Relaxed structures from a DFT study of N on As's site at the Ga core of the 30° Shockley partial in GaAs (F-43m)

They can include metastable forms and reference structures, such as a clean host or a free molecule. Learned potentials proposed many of the starting structures, and made any amorphous part.

The defect in the dipole's cell (As287Ga288N), relaxed in r2SCAN:
576
Lattice="21.4436 -19.6645 0.9696 20.3312 19.6645 -0.8532 0 0 16.0337" pbc="T T T"
As 12.479 9.446 -0.38
Ga 28.724 10.221 -0.287
As 17.195 6.137 -0.183
As 24.155 6.117 -0.152
Ga 19.517 6.942 -0.15
Ga 26.464 6.925 -0.208
As 19.488 9.395 -0.164
As 26.429 9.379 -0.21
Ga 14.822 10.226 -0.238
Ga 21.805 10.206 -0.158
As 14.848 12.684 -0.211
Ga 24.112 13.474 -0.151
As 21.918 2.849 -0.07
Ga 17.263 3.686 -0.117
Ga 24.225 3.664 -0.099
As 21.801 12.661 -0.124
Ga 17.176 13.495 -0.138
As 24.13 15.93 -0.077
As 17.206 15.951 -0.075
Ga 22.035 0.397 0.047
Ga 19.549 16.778 -0.034
As 12.97 -0.453 0.144
Ga 15.216 0.419 0.056
Ga 26.929 -2.863 0.214
As 31.65 -3.592 0.325
Ga 12.989 -2.915 0.29
Ga 10.73 -6.305 0.47
Ga 31.633 -6.061 0.494
As 10.757 -3.894 0.478
As 8.392 -7.008 0.596
Ga 6.094 -2.9 0.719
Ga 33.99 -2.834 0.843
As 6.136 -0.425 0.858
Ga 3.896 0.443 0.965
As 41.204 -0.424 1.09
Ga 38.91 0.407 1.146
As 4.216 2.885 1.204
As 34.151 -0.388 1.282
Ga 6.578 3.689 1.268
As 6.634 6.147 1.371
Ga 34.489 3.738 1.495
As 34.528 6.182 1.532
Ga 8.979 6.936 1.558
Ga 11.325 10.263 1.618
As 11.425 2.817 1.683
As 32.191 2.988 1.673
As 13.682 6.148 1.716
Ga 29.911 6.991 1.669
As 29.892 9.432 1.693
As 9.58 -0.619 1.765
Ga 27.698 3.643 1.832
Ga 13.739 3.689 1.796
As 27.632 6.108 1.781
Ga 16.015 6.952 1.804
As 15.995 9.408 1.781
As 22.961 9.386 1.843
Ga 18.321 10.218 1.835
Ga 25.273 10.194 1.804
As 25.261 12.648 1.835
As 25.393 2.844 1.907
As 18.436 2.859 1.913
Ga 20.751 3.67 1.922
As 20.681 6.123 1.863
Ga 22.996 6.932 1.853
As 18.332 12.675 1.869
Ga 20.653 13.489 1.89
As 23.236 -0.425 2.047
As 30.049 -0.418 1.955
Ga 25.539 0.392 2.006
As 20.688 15.945 1.966
Ga 23.01 16.773 1.952
As 16.282 -0.409 2.118
Ga 11.764 0.402 2.076
Ga 18.583 0.41 2.073
As 18.72 -16.793 2.203
Ga 21.033 -15.96 2.172
As 21.067 -3.684 2.188
Ga 16.416 -2.863 2.221
Ga 23.389 -2.875 2.184
As 21.103 -13.504 2.25
Ga 16.498 -12.671 2.309
Ga 23.423 -12.685 2.261
As 16.504 -10.22 2.334
As 23.449 -10.228 2.291
Ga 18.813 -9.405 2.29
Ga 25.774 -9.415 2.335
As 18.794 -6.951 2.275
As 25.772 -6.959 2.309
Ga 21.108 -6.137 2.259
As 14.121 -3.701 2.309
As 28.066 -3.687 2.287
Ga 30.38 -2.826 2.281
Ga 14.158 -6.156 2.353
Ga 28.099 -6.142 2.379
Ga 9.553 -3.009 2.409
Ga 32.172 0.648 2.376
As 30.447 -10.253 2.485
Ga 11.878 -9.443 2.466
As 11.863 -6.998 2.495
As 32.79 -6.929 2.538
Ga 7.231 -6.201 2.614
As 7.244 -3.755 2.67
Ga 7.489 0.416 2.747
Ga 35.133 -6.15 2.757
As 35.183 -3.695 2.834
Ga 37.535 -2.892 2.931
As 2.822 -0.426 2.971
Ga 0.536 0.419 3.029
As 37.786 -0.44 3.142
Ga 35.505 0.364 3.235
As 7.793 2.829 3.261
As 35.614 2.853 3.455
Ga 10.167 3.593 3.61
As 10.161 6.078 3.596
Ga 33.382 6.985 3.557
Ga 31.09 3.843 3.687
As 31.053 6.258 3.677
Ga 12.489 6.941 3.701
As 12.49 9.413 3.652
Ga 28.737 10.221 3.716
As 28.851 2.849 3.841
As 14.923 2.869 3.848
As 17.187 6.131 3.826
Ga 26.476 6.925 3.796
As 19.484 9.398 3.844
As 26.437 9.383 3.795
Ga 14.824 10.222 3.777
Ga 21.804 10.21 3.85
As 14.844 12.683 3.805
As 21.927 2.848 3.935
Ga 17.254 3.677 3.896
Ga 24.232 3.661 3.908
As 24.165 6.116 3.853
Ga 19.511 6.942 3.858
As 21.809 12.669 3.884
Ga 17.175 13.489 3.88
Ga 24.124 13.485 3.856
As 24.164 15.946 3.93
Ga 22.079 0.397 4.046
Ga 28.923 0.371 3.987
As 17.224 15.944 3.971
Ga 19.551 16.773 3.993
As 19.78 -0.417 4.067
As 26.639 -0.428 4.064
Ga 15.057 0.421 4.089
As 22.177 -16.784 4.17
Ga 17.574 -15.965 4.227
Ga 24.506 -15.953 4.184
As 17.594 -3.686 4.22
As 24.548 -3.695 4.225
Ga 19.903 -2.869 4.188
As 12.733 -0.43 4.199
As 17.639 -13.506 4.297
As 24.581 -13.498 4.269
Ga 19.948 -12.684 4.264
Ga 26.913 -12.684 4.334
As 19.966 -10.226 4.292
Ga 22.283 -9.41 4.291
As 15.332 -6.962 4.341
As 22.271 -6.955 4.273
Ga 17.637 -6.139 4.281
Ga 24.594 -6.148 4.299
Ga 12.941 -2.881 4.301
Ga 26.866 -2.87 4.26
As 13.053 -10.242 4.436
As 26.95 -10.223 4.354
Ga 15.352 -9.412 4.351
As 29.299 -6.934 4.414
As 31.656 -3.583 4.414
Ga 29.284 -9.405 4.463
Ga 10.671 -6.143 4.487
Ga 31.628 -6.063 4.504
As 10.637 -3.661 4.5
As 8.383 -6.994 4.603
Ga 6.156 -2.901 4.722
Ga 34.035 -2.846 4.844
As 6.407 -0.436 4.818
Ga 4.079 0.416 4.937
Ga 32.263 0.647 4.86
As 41.148 -0.426 5.126
Ga 38.862 0.415 5.197
As 4.242 2.873 5.203
As 34.385 -0.434 5.268
Ga 6.591 3.679 5.262
As 6.644 6.141 5.367
Ga 34.513 3.751 5.482
As 34.537 6.191 5.542
As 32.231 2.973 5.636
Ga 8.983 6.936 5.56
Ga 11.324 10.265 5.629
As 11.383 2.794 5.717
As 13.668 6.135 5.745
Ga 29.905 7.004 5.706
As 29.891 9.441 5.712
Ga 13.719 3.667 5.822
Ga 27.685 3.658 5.838
As 27.626 6.12 5.801
Ga 16.007 6.942 5.816
As 15.991 9.4 5.794
As 22.96 9.384 5.848
Ga 18.319 10.212 5.848
Ga 25.272 10.189 5.809
As 25.255 12.642 5.846
As 25.385 2.847 5.924
As 18.442 2.859 5.916
Ga 20.755 3.669 5.926
As 20.684 6.122 5.867
Ga 22.998 6.93 5.856
As 18.333 12.669 5.883
Ga 20.654 13.487 5.898
As 30.261 -0.361 5.962
Ga 18.6 0.409 6.042
As 20.691 15.944 5.984
Ga 23.014 16.779 5.957
As 16.306 -0.415 6.061
As 23.211 -0.426 6.085
Ga 25.505 0.394 6.061
As 18.712 -16.787 6.219
Ga 21.028 -15.956 6.187
As 21.064 -3.685 6.214
Ga 16.418 -2.869 6.21
Ga 23.384 -2.875 6.221
As 21.1 -13.5 6.261
Ga 16.506 -12.667 6.318
Ga 23.42 -12.676 6.272
As 16.507 -10.216 6.348
As 23.451 -10.22 6.299
Ga 18.815 -9.402 6.303
Ga 25.777 -9.406 6.346
As 18.793 -6.949 6.29
As 25.781 -6.948 6.32
Ga 14.163 -6.16 6.346
Ga 21.107 -6.138 6.273
As 14.124 -3.706 6.285
As 28.088 -3.666 6.304
Ga 11.625 0.391 6.273
Ga 11.879 -9.447 6.441
As 11.867 -7.004 6.436
Ga 28.112 -6.128 6.396
Ga 30.403 -2.786 6.365
As 30.448 -10.253 6.494
As 32.787 -6.927 6.549
Ga 7.225 -6.214 6.632
Ga 9.519 -3.006 6.624
As 7.219 -3.773 6.714
Ga 35.126 -6.146 6.774
As 35.169 -3.69 6.866
As 2.863 -0.417 6.917
Ga 7.346 0.438 6.948
Ga 37.515 -2.878 6.955
Ga 0.572 0.419 6.993
As 37.705 -0.42 7.195
As 9.514 -0.611 7.254
Ga 35.413 0.443 7.33
As 7.756 2.859 7.29
As 35.6 2.9 7.479
Ga 10.146 3.615 7.634
As 10.152 6.097 7.61
Ga 33.375 6.988 7.568
Ga 31.085 3.733 7.668
As 31.07 6.183 7.674
Ga 12.478 6.968 7.722
As 12.474 9.453 7.684
Ga 28.724 10.223 7.728
As 17.196 6.136 7.834
Ga 26.462 6.929 7.809
As 26.428 9.382 7.805
Ga 14.822 10.223 7.788
As 14.845 12.68 7.813
As 21.918 2.849 7.946
As 28.832 2.848 7.853
As 14.948 2.86 7.854
Ga 17.264 3.685 7.9
Ga 24.224 3.665 7.921
As 24.155 6.117 7.864
Ga 19.518 6.941 7.865
As 19.488 9.394 7.852
Ga 21.806 10.205 7.858
As 21.802 12.66 7.894
Ga 17.174 13.493 7.89
Ga 24.113 13.473 7.865
As 24.13 15.929 7.941
Ga 29.047 0.388 7.957
As 17.196 15.948 7.997
Ga 19.544 16.777 8.012
As 19.731 -0.415 8.084
As 26.729 -0.416 8.056
Ga 15.216 0.42 8.071
Ga 22.034 0.397 8.067
As 22.186 -16.785 8.174
Ga 17.578 -15.96 8.247
Ga 24.516 -15.954 8.184
As 17.568 -3.682 8.229
Ga 19.875 -2.867 8.197
As 12.97 -0.452 8.159
As 17.64 -13.501 8.31
As 24.586 -13.498 8.27
Ga 19.95 -12.68 8.276
Ga 26.92 -12.69 8.335
As 19.973 -10.223 8.303
Ga 22.29 -9.405 8.303
As 22.281 -6.949 8.283
Ga 17.622 -6.137 8.291
Ga 24.603 -6.135 8.309
As 24.59 -3.68 8.25
Ga 12.989 -2.915 8.304
Ga 26.931 -2.857 8.298
As 13.031 -10.224 8.447
As 26.952 -10.227 8.36
Ga 15.339 -9.411 8.361
As 15.315 -6.958 8.352
As 29.298 -6.928 8.433
Ga 29.281 -9.398 8.468
Ga 10.73 -6.305 8.486
Ga 31.634 -6.067 8.521
As 10.757 -3.894 8.492
As 31.645 -3.597 8.525
As 8.391 -7.007 8.611
Ga 6.094 -2.9 8.736
Ga 33.994 -2.818 8.861
As 6.136 -0.424 8.877
Ga 3.897 0.445 8.985
As 41.212 -0.424 9.119
Ga 38.92 0.407 9.176
As 4.218 2.889 9.222
As 34.153 -0.373 9.276
Ga 6.579 3.695 9.287
As 6.637 6.155 9.389
Ga 34.491 3.734 9.527
As 34.529 6.179 9.554
Ga 8.981 6.946 9.579
As 11.426 2.816 9.701
As 32.187 2.999 9.68
As 13.686 6.145 9.741
Ga 29.909 6.996 9.686
As 29.892 9.436 9.709
Ga 11.302 10.32 9.672
As 9.581 -0.618 9.781
Ga 13.741 3.686 9.816
As 27.626 6.126 9.804
Ga 16.018 6.952 9.823
As 15.998 9.407 9.802
Ga 25.273 10.196 9.819
As 25.389 2.849 9.929
As 18.435 2.858 9.928
Ga 20.749 3.67 9.938
Ga 27.688 3.668 9.863
As 20.682 6.123 9.878
Ga 22.996 6.933 9.869
As 22.962 9.386 9.858
Ga 18.325 10.214 9.854
As 25.262 12.649 9.851
As 18.334 12.669 9.891
Ga 20.654 13.485 9.91
As 30.1 -0.529 10.03
Ga 25.532 0.396 10.039
As 20.696 15.942 9.994
Ga 23.015 16.774 9.974
As 16.28 -0.411 10.132
As 23.228 -0.422 10.069
Ga 11.765 0.401 10.093
Ga 18.58 0.41 10.088
As 18.723 -16.793 10.228
Ga 21.035 -15.958 10.195
As 21.054 -3.685 10.21
Ga 16.413 -2.865 10.235
Ga 23.37 -2.872 10.215
As 21.106 -13.502 10.269
Ga 16.498 -12.672 10.329
Ga 23.426 -12.681 10.28
As 23.455 -10.224 10.309
Ga 18.812 -9.405 10.309
As 18.792 -6.952 10.292
As 25.775 -6.952 10.329
Ga 21.105 -6.137 10.276
As 14.119 -3.701 10.324
As 16.503 -10.221 10.352
Ga 25.78 -9.407 10.354
Ga 14.158 -6.156 10.369
Ga 28.098 -6.123 10.416
As 28.157 -3.676 10.368
Ga 9.555 -3.008 10.424
Ga 32.168 0.666 10.382
As 30.446 -10.237 10.504
Ga 11.878 -9.441 10.482
As 11.863 -6.997 10.511
As 32.753 -6.836 10.61
Ga 7.233 -6.201 10.631
As 7.248 -3.756 10.685
Ga 30.578 -2.962 10.667
Ga 35.116 -6.146 10.768
Ga 7.491 0.418 10.764
As 35.078 -3.698 10.888
Ga 37.471 -2.884 10.993
As 2.826 -0.424 10.993
Ga 0.541 0.422 11.053
As 37.767 -0.438 11.164
Ga 35.466 0.315 11.268
As 7.795 2.833 11.278
As 35.6 2.821 11.486
Ga 10.169 3.595 11.627
As 10.163 6.082 11.612
Ga 33.38 6.987 11.575
Ga 31.083 3.847 11.698
As 31.051 6.261 11.692
Ga 12.488 6.949 11.718
As 12.491 9.428 11.668
Ga 28.738 10.222 11.734
As 17.19 6.129 11.843
Ga 26.47 6.938 11.816
As 26.435 9.392 11.813
Ga 14.826 10.235 11.792
As 14.831 12.693 11.823
As 28.85 2.843 11.851
As 14.926 2.862 11.864
Ga 17.255 3.675 11.913
Ga 24.226 3.667 11.926
As 24.162 6.121 11.871
Ga 19.514 6.939 11.875
As 19.489 9.394 11.861
Ga 21.808 10.208 11.867
As 21.814 12.665 11.9
Ga 17.165 13.483 11.896
Ga 24.128 13.484 11.873
As 24.174 15.945 11.945
Ga 28.936 0.359 11.98
As 21.922 2.852 11.952
As 17.212 15.938 11.989
Ga 19.544 16.776 12.009
As 19.772 -0.417 12.083
As 26.645 -0.435 12.079
Ga 15.058 0.416 12.106
Ga 22.068 0.401 12.063
As 22.184 -16.779 12.191
Ga 17.56 -15.98 12.25
Ga 24.514 -15.942 12.203
As 17.584 -3.687 12.237
As 24.543 -3.695 12.241
Ga 19.888 -2.868 12.205
As 12.733 -0.432 12.216
As 17.633 -13.516 12.315
As 24.593 -13.484 12.287
Ga 19.944 -12.689 12.281
As 19.964 -10.23 12.31
Ga 22.281 -9.412 12.308
As 22.268 -6.957 12.29
Ga 17.634 -6.14 12.298
Ga 24.589 -6.146 12.315
Ga 12.941 -2.882 12.318
Ga 26.866 -2.884 12.28
Ga 26.928 -12.657 12.352
As 26.977 -10.187 12.371
Ga 15.35 -9.412 12.368
As 15.33 -6.962 12.358
As 29.354 -6.844 12.432
As 13.051 -10.241 12.453
Ga 29.321 -9.344 12.481
Ga 10.671 -6.142 12.504
Ga 31.624 -5.696 12.517
As 10.637 -3.661 12.517
N 31.633 -3.629 12.488
As 8.384 -6.993 12.62
Ga 6.164 -2.901 12.738
Ga 33.652 -2.98 12.806
As 6.412 -0.436 12.834
Ga 32.266 0.683 12.858
Ga 4.085 0.419 12.954
As 41.138 -0.424 13.143
Ga 38.847 0.411 13.216
As 4.247 2.877 13.22
As 34.298 -0.549 13.266
Ga 6.595 3.685 13.278
As 6.649 6.149 13.383
Ga 34.509 3.754 13.498
As 34.535 6.194 13.559
Ga 8.987 6.947 13.574
Ga 11.311 10.321 13.612
As 11.385 2.792 13.732
As 32.226 2.989 13.653
Ga 29.905 7.001 13.724
As 29.89 9.439 13.73
Ga 13.722 3.661 13.834
Ga 27.682 3.663 13.839
As 13.674 6.127 13.751
As 27.623 6.123 13.813
Ga 16.009 6.943 13.83
As 15.994 9.401 13.806
Ga 25.271 10.191 13.83
As 30.296 -0.427 13.902
As 25.382 2.848 13.935
As 18.441 2.859 13.935
Ga 20.753 3.67 13.945
As 20.684 6.122 13.886
Ga 22.997 6.931 13.875
As 22.961 9.384 13.867
Ga 18.323 10.21 13.862
As 25.257 12.643 13.865
As 18.336 12.665 13.893
Ga 20.656 13.485 13.911
As 20.703 15.942 13.987
Ga 23.022 16.78 13.966
Ga 30.579 -2.9 14.056
As 16.305 -0.417 14.08
As 23.203 -0.426 14.094
Ga 18.598 0.409 14.061
Ga 25.495 0.395 14.06
As 18.71 -16.791 14.237
Ga 21.027 -15.956 14.204
As 21.052 -3.686 14.226
Ga 16.415 -2.87 14.229
Ga 23.367 -2.875 14.226
As 21.1 -13.5 14.278
Ga 16.504 -12.667 14.334
Ga 23.421 -12.674 14.288
As 23.454 -10.219 14.315
Ga 18.813 -9.404 14.32
As 18.79 -6.951 14.307
As 25.78 -6.946 14.333
Ga 21.103 -6.139 14.289
As 14.122 -3.707 14.303
As 28.167 -3.662 14.267
Ga 11.626 0.389 14.29
As 16.505 -10.217 14.364
Ga 25.782 -9.402 14.361
Ga 14.162 -6.16 14.363
Ga 28.105 -6.114 14.397
As 30.452 -10.236 14.507
Ga 11.877 -9.446 14.457
As 11.866 -7.003 14.453
As 32.764 -6.843 14.515
Ga 7.227 -6.214 14.65
Ga 9.522 -3.007 14.642
As 7.222 -3.773 14.732
Ga 35.113 -6.128 14.798
As 35.072 -3.679 14.818
Ga 37.455 -2.876 14.934
As 2.863 -0.417 14.929
Ga 0.571 0.419 15.005
Ga 7.349 0.439 14.964
As 37.666 -0.423 15.201
As 9.515 -0.612 15.273
Ga 35.35 0.4 15.323
As 7.756 2.859 15.305
As 35.583 2.871 15.486
Ga 10.147 3.615 15.647
As 10.152 6.096 15.621
Ga 33.372 6.99 15.583
Ga 31.086 3.724 15.692
As 31.07 6.177 15.693
Ga 12.481 6.964 15.715
As 28.834 2.83 15.834
Ga 29.04 0.368 15.892
As 14.948 2.86 15.871
As 26.72 -0.422 16.041
As 19.731 -0.415 16.102
As 22.188 -16.785 16.188
Ga 24.517 -15.954 16.199
As 17.568 -3.682 16.248
As 24.589 -3.685 16.231
Ga 19.876 -2.867 16.215
Ga 17.562 -15.972 16.258
As 17.633 -13.51 16.325
As 24.586 -13.499 16.285
Ga 19.944 -12.686 16.291
As 19.97 -10.227 16.318
Ga 22.287 -9.408 16.317
As 22.278 -6.952 16.297
Ga 17.622 -6.137 16.309
Ga 24.6 -6.138 16.321
Ga 26.92 -12.691 16.353
As 26.952 -10.228 16.376
Ga 15.338 -9.411 16.377
As 15.314 -6.958 16.37
As 29.299 -6.93 16.433
As 13.029 -10.223 16.463
Ga 29.283 -9.4 16.487
